According to PBEsol on HSE06 geometries, Bi on Al's site in α-Al2O3 in R-3c (charge +1, spin 1/2, about C3 symmetry, nucleus: Al with 6 O at 1.84 to 1.98 Å, 3.23 Å from the atom with the most spin, mean of 3 alike) (remark: the isotropic part lacks core polarization) has an a_iso(²⁷Al) of -3.99 MHz and a b(²⁷Al) = (A_∥ − A_iso)/2 of 0.43 MHz.